Within r2SCAN+rVV10, Bi2BaSb in C2/m, no. 12 is found to have a mean Bader basin volume (Ba) of 29.0 Å³, a mean Bader basin volume (Bi) of 37.1 Å³ and a mean Bader basin volume (Sb) of 36.6 Å³.